Relaxed structures from a DFT study of Al on Hf's site next to S on O's site in HfO2 (P21/c); at a 3-fold site of O

They can include metastable forms, forms that only their symmetry keeps from distorting, and reference structures, such as a clean host or a free molecule. Many lattices were held, and may come from another functional. Learned potentials proposed many of the starting structures, and made any amorphous part.

A supercell with the defect (1 Al, 31 Hf, 63 O and 1 S atoms, charge +3), relaxed in r2SCAN:
96
Lattice="1.7293 0 -10.4475 9.3624 0 5.2101 -5.1136 -10.3633 0.0068" pbc="T T T"
O -1.18 -8.761 -9.565
Hf 0.355 -2.528 -9.401
S -1.509 -9.994 -8.659
O -0.759 -6.075 -8.636
O 1.042 -9.004 -7.935
O 1.047 -3.86 -7.935
O 1.595 -6.488 -7.731
O 1.482 -1.321 -7.718
O -1.596 -9.417 -7.165
O 3.371 -4.302 -7.012
Hf 5.091 -5.392 -6.755
Hf -0.026 -5.404 -6.738
Hf 5.248 -0.195 -6.622
Hf 7.273 -2.858 -6.356
Hf 2.219 -7.951 -6.298
Hf 2.189 -2.778 -6.32
O 3.939 -6.913 -6.052
O 3.93 -1.639 -6.104
O -1.216 -6.923 -6.032
O 0.672 -9.11 -5.291
O 5.62 -9.132 -5.291
O 0.619 -3.914 -5.33
O 5.706 -3.945 -5.342
O 6.246 -6.476 -5.103
O 1.095 -6.426 -5.12
O 1.108 -1.25 -5.088
O 6.288 -1.259 -5.128
O -2.122 -8.742 -4.52
O 2.899 -8.537 -4.367
O 2.927 -3.416 -4.432
O 7.963 -3.433 -4.409
Hf -0.445 -7.57 -4.14
Hf 4.632 -7.493 -4.116
Hf -0.464 -2.407 -4.135
Hf 4.662 -2.386 -4.146
Al 5.626 -10.343 -3.876
Hf -3.347 -10.154 -3.662
Hf 1.819 -10.132 -3.689
Hf 6.858 -5.002 -3.69
Hf 1.728 -4.924 -3.698
O 8.872 -0.626 -3.643
O -1.646 -6.117 -3.386
O 3.47 -5.97 -3.433
O 3.473 -0.909 -3.378
O 0.214 -9.031 -2.726
O 5.255 -9.004 -2.666
O 0.15 -3.853 -2.706
O 5.298 -3.833 -2.724
O 0.691 -6.514 -2.506
O 5.766 -6.494 -2.505
O 0.659 -1.342 -2.497
O 5.838 -1.331 -2.548
O 2.488 -9.565 -1.774
O -2.595 -9.449 -1.812
O 7.607 -4.351 -1.812
O 2.481 -4.243 -1.764
Hf -0.893 -5.439 -1.516
Hf 4.174 -5.378 -1.547
Hf 4.246 -0.198 -1.547
Hf 9.34 -0.206 -1.428
Hf 1.342 -7.989 -1.11
Hf 6.376 -7.921 -1.06
Hf 6.466 -2.809 -1.132
Hf 1.287 -2.742 -1.054
O 8.198 -1.782 -0.893
O 3.074 -6.934 -0.836
O -2.091 -6.95 -0.74
O 2.969 -1.576 -0.661
O -0.233 -9.098 -0.109
O 4.862 -9.098 -0.066
O -0.238 -3.936 -0.091
O 4.847 -3.923 -0.119
O 0.289 -6.415 0.097
O 5.37 -6.445 0.1
O 0.056 -1.261 0.095
O 5.382 -1.266 0.055
O 2.042 -8.603 0.834
O 7.159 -3.468 0.799
O 2.025 -3.294 0.909
Hf 3.889 -2.505 0.98
Hf 3.775 -7.56 1.098
Hf -1.19 -7.48 1.103
Hf 0.88 -10.134 1.485
Hf 6.043 -5.008 1.536
Hf 0.93 -4.929 1.547
O 7.711 -0.855 1.723
O 2.655 -5.986 1.763
O 4.41 -9.046 2.53
O 4.464 -3.892 2.482
O 4.723 -1.352 2.609
O 4.927 -6.566 2.725
O 1.548 -9.565 3.44
O 6.726 -4.392 3.446
Hf 8.402 -0.255 3.629
Hf 5.519 -8.007 4.124
O 7.244 -1.825 4.291

A supercell with the defect (1 Al, 31 Hf, 63 O and 1 S atoms, charge +3), relaxed in HSE06:
96
Lattice="1.7293 0 -10.4475 9.3624 0 5.2101 -5.1136 -10.3633 0.0068" pbc="T T T"
O -1.174 -8.771 -9.568
Hf 0.353 -2.529 -9.407
S -1.512 -9.982 -8.653
O -0.767 -6.088 -8.62
O 1.051 -9.01 -7.943
O 1.057 -3.861 -7.945
O 1.583 -6.489 -7.726
O 1.474 -1.319 -7.708
O -1.589 -9.399 -7.176
O 3.38 -4.286 -7.03
Hf 5.084 -5.393 -6.756
Hf -0.031 -5.405 -6.739
Hf 5.243 -0.196 -6.62
Hf 7.277 -2.862 -6.357
Hf 2.223 -7.952 -6.298
Hf 2.191 -2.778 -6.32
O 3.922 -1.626 -6.093
O -1.232 -6.904 -6.011
O 3.926 -6.894 -6.033
O 5.715 -3.943 -5.351
O 0.679 -9.109 -5.3
O 5.623 -9.132 -5.291
O 0.629 -3.912 -5.338
O 6.235 -6.479 -5.097
O 1.082 -6.428 -5.115
O 6.276 -1.258 -5.127
O 1.096 -1.25 -5.081
O -2.12 -8.748 -4.526
O 2.906 -8.551 -4.383
O 7.977 -3.455 -4.432
O 2.935 -3.428 -4.447
Hf -0.45 -7.571 -4.14
Hf 4.627 -7.493 -4.116
Hf -0.469 -2.407 -4.138
Hf 4.657 -2.386 -4.148
Al 5.621 -10.342 -3.873
Hf -3.344 -10.154 -3.659
Hf 1.82 -10.129 -3.689
Hf 6.86 -5.002 -3.69
Hf 1.73 -4.924 -3.701
O 8.867 -0.637 -3.629
O -1.654 -6.131 -3.368
O 3.458 -5.985 -3.418
O 3.465 -0.919 -3.365
O 0.223 -9.033 -2.733
O 5.254 -9.003 -2.665
O 0.16 -3.855 -2.716
O 5.307 -3.835 -2.734
O 0.68 -6.514 -2.499
O 5.755 -6.491 -2.499
O 0.648 -1.342 -2.491
O 5.83 -1.33 -2.546
O 2.495 -9.551 -1.789
O -2.59 -9.441 -1.821
O 7.618 -4.332 -1.833
O 2.488 -4.232 -1.784
Hf 4.167 -5.378 -1.55
Hf -0.895 -5.441 -1.516
Hf 4.241 -0.199 -1.547
Hf 9.337 -0.204 -1.428
Hf 1.345 -7.99 -1.109
Hf 6.374 -7.915 -1.052
Hf 6.471 -2.809 -1.136
Hf 1.294 -2.745 -1.057
O 8.188 -1.766 -0.879
O 3.063 -6.918 -0.818
O -2.098 -6.941 -0.726
O 2.968 -1.572 -0.652
O -0.222 -9.097 -0.116
O 4.868 -9.097 -0.067
O -0.229 -3.931 -0.099
O 4.856 -3.921 -0.13
O 0.276 -6.415 0.104
O 5.361 -6.449 0.109
O 0.047 -1.265 0.1
O 5.375 -1.269 0.058
O 2.053 -8.62 0.818
O 7.168 -3.486 0.779
O 2.041 -3.319 0.883
Hf 3.894 -2.514 0.971
Hf 3.77 -7.561 1.1
Hf -1.196 -7.479 1.105
Hf 0.883 -10.132 1.483
Hf 6.052 -5.01 1.536
Hf 0.932 -4.929 1.548
O 7.699 -0.873 1.74
O 2.641 -6.005 1.783
O 4.42 -9.047 2.529
O 4.477 -3.898 2.472
O 4.705 -1.355 2.61
O 4.917 -6.567 2.735
O 1.56 -9.547 3.422
O 6.739 -4.378 3.427
Hf 8.397 -0.258 3.63
Hf 5.521 -8.006 4.124
O 7.231 -1.81 4.306

A supercell with the defect (1 Al, 31 Hf, 63 O and 1 S atoms, charge +3), relaxed in PBEsol:
96
Lattice="1.7293 0 -10.4475 9.3624 0 5.2101 -5.1136 -10.3633 0.0068" pbc="T T T"
O -1.175 -8.762 -9.569
Hf 0.359 -2.526 -9.4
S -1.505 -9.997 -8.653
O -0.76 -6.075 -8.635
O 1.039 -9.007 -7.934
O 1.051 -3.861 -7.933
O 1.595 -6.49 -7.731
O 1.484 -1.327 -7.72
O -1.596 -9.417 -7.153
O 3.377 -4.301 -7.015
Hf 5.095 -5.398 -6.754
Hf -0.023 -5.409 -6.738
Hf 5.252 -0.2 -6.622
Hf 7.271 -2.861 -6.356
Hf 2.217 -7.957 -6.298
Hf 2.19 -2.784 -6.319
O 3.931 -1.641 -6.101
O -1.218 -6.922 -6.029
O 3.934 -6.91 -6.047
O 0.673 -9.11 -5.287
O 5.622 -9.127 -5.3
O 0.62 -3.914 -5.329
O 5.708 -3.945 -5.339
O 6.245 -6.474 -5.106
O 1.094 -6.426 -5.12
O 1.11 -1.251 -5.09
O 6.291 -1.26 -5.125
O -2.123 -8.735 -4.516
O 2.905 -8.543 -4.372
O 2.93 -3.418 -4.432
O 7.967 -3.434 -4.413
Hf -0.443 -7.565 -4.138
Hf 4.634 -7.486 -4.117
Hf -0.46 -2.402 -4.136
Hf 4.665 -2.381 -4.146
Al 5.622 -10.338 -3.879
Hf -3.348 -10.149 -3.663
Hf 1.816 -10.128 -3.689
Hf 6.855 -4.996 -3.69
Hf 1.725 -4.92 -3.698
O 8.87 -0.627 -3.634
O -1.648 -6.115 -3.383
O 3.466 -5.973 -3.431
O 3.472 -0.906 -3.38
O 0.215 -9.03 -2.725
O 5.257 -8.996 -2.661
O 0.151 -3.852 -2.703
O 5.299 -3.832 -2.723
O 0.689 -6.515 -2.507
O 5.767 -6.491 -2.506
O 0.658 -1.343 -2.503
O 5.835 -1.331 -2.548
O 2.49 -9.564 -1.776
O -2.595 -9.451 -1.811
O 7.611 -4.348 -1.815
O 2.484 -4.244 -1.77
Hf -0.892 -5.445 -1.515
Hf 4.176 -5.383 -1.547
Hf 4.246 -0.203 -1.546
Hf 9.342 -0.211 -1.429
Hf 1.339 -7.995 -1.11
Hf 6.372 -7.922 -1.058
Hf 6.465 -2.813 -1.132
Hf 1.285 -2.749 -1.058
O 8.195 -1.779 -0.887
O 3.07 -6.934 -0.833
O -2.093 -6.951 -0.739
O 2.967 -1.58 -0.663
O -0.234 -9.098 -0.109
O 4.863 -9.1 -0.065
O -0.238 -3.937 -0.091
O 4.85 -3.924 -0.118
O 0.289 -6.414 0.096
O 5.367 -6.442 0.098
O 0.061 -1.263 0.088
O 5.379 -1.264 0.054
O 2.045 -8.606 0.831
O 7.162 -3.468 0.796
O 2.029 -3.3 0.901
Hf 3.892 -2.504 0.978
Hf 3.777 -7.557 1.098
Hf -1.19 -7.477 1.104
Hf 0.878 -10.131 1.484
Hf 6.042 -5.002 1.536
Hf 0.93 -4.927 1.547
O 7.706 -0.859 1.725
O 2.651 -5.991 1.768
O 4.412 -9.046 2.527
O 4.462 -3.894 2.483
O 4.728 -1.356 2.609
O 4.927 -6.568 2.724
O 1.55 -9.563 3.434
O 6.729 -4.388 3.443
Hf 8.403 -0.26 3.626
Hf 5.515 -8.013 4.123
O 7.242 -1.82 4.3

A supercell with the defect (1 Al, 31 Hf, 63 O and 1 S atoms, charge +3), relaxed in RPBE:
96
Lattice="1.7293 0 -10.4475 9.3624 0 5.2101 -5.1136 -10.3633 0.0068" pbc="T T T"
O -1.188 -8.758 -9.555
Hf 0.36 -2.527 -9.394
S -1.503 -10.021 -8.665
O -0.742 -6.048 -8.666
O 1.026 -9.001 -7.929
O 1.036 -3.858 -7.922
O 1.615 -6.49 -7.739
O 1.497 -1.324 -7.731
O -1.614 -9.459 -7.15
O 3.355 -4.339 -6.977
Hf 5.099 -5.393 -6.753
Hf -0.021 -5.404 -6.738
Hf 5.255 -0.197 -6.624
Hf 7.272 -2.853 -6.353
Hf 2.217 -7.953 -6.298
Hf 2.192 -2.779 -6.32
O -1.188 -6.96 -6.068
O 3.966 -6.953 -6.089
O 3.95 -1.668 -6.133
O 0.662 -9.113 -5.28
O 5.616 -9.127 -5.294
O 5.697 -3.951 -5.329
O 0.607 -3.917 -5.319
O 6.263 -6.472 -5.109
O 1.112 -6.421 -5.127
O 6.307 -1.258 -5.13
O 1.126 -1.249 -5.098
O -2.129 -8.725 -4.503
O 2.912 -3.391 -4.404
O 7.94 -3.388 -4.368
O 2.881 -8.507 -4.334
Hf -0.439 -7.568 -4.141
Hf 4.636 -7.49 -4.117
Hf -0.459 -2.405 -4.133
Hf 4.668 -2.387 -4.145
Al 5.629 -10.338 -3.881
Hf -3.349 -10.152 -3.663
Hf 1.819 -10.134 -3.686
Hf 6.858 -4.998 -3.687
Hf 1.726 -4.922 -3.693
O 8.876 -0.612 -3.664
O 3.492 -5.937 -3.463
O -1.63 -6.086 -3.416
O 3.488 -0.889 -3.403
O 0.205 -9.027 -2.72
O 5.253 -8.999 -2.662
O 0.137 -3.847 -2.693
O 5.284 -3.828 -2.709
O 5.848 -1.334 -2.552
O 0.706 -6.515 -2.514
O 5.782 -6.497 -2.513
O 0.673 -1.343 -2.506
O -2.602 -9.462 -1.8
O 7.584 -4.385 -1.772
O 2.471 -9.595 -1.744
O 2.466 -4.265 -1.726
Hf -0.892 -5.438 -1.516
Hf 4.18 -5.376 -1.543
Hf 4.25 -0.198 -1.549
Hf 9.344 -0.211 -1.429
Hf 1.341 -7.988 -1.11
Hf 6.381 -7.925 -1.066
Hf 6.462 -2.809 -1.125
Hf 1.279 -2.737 -1.048
O 3.098 -6.968 -0.87
O 8.22 -1.813 -0.923
O -2.076 -6.97 -0.763
O 2.968 -1.58 -0.672
O -0.244 -9.1 -0.105
O 4.853 -9.101 -0.06
O -0.247 -3.943 -0.082
O 4.828 -3.922 -0.103
O 0.306 -6.41 0.088
O 5.386 -6.436 0.09
O 0.075 -1.253 0.085
O 5.387 -1.26 0.052
O 7.138 -3.432 0.835
O 2.018 -8.563 0.872
O 1.988 -3.235 0.962
Hf 3.873 -2.491 0.992
Hf 3.779 -7.558 1.095
Hf -1.184 -7.48 1.099
Hf 0.878 -10.134 1.485
Hf 6.034 -5 1.539
Hf 0.935 -4.927 1.547
O 2.688 -5.939 1.721
O 7.736 -0.816 1.688
O 4.397 -9.042 2.534
O 4.446 -3.88 2.496
O 4.743 -1.348 2.603
O 4.942 -6.569 2.714
O 1.517 -9.607 3.475
O 6.702 -4.422 3.482
Hf 8.403 -0.251 3.628
Hf 5.517 -8.01 4.123
O 7.273 -1.859 4.258
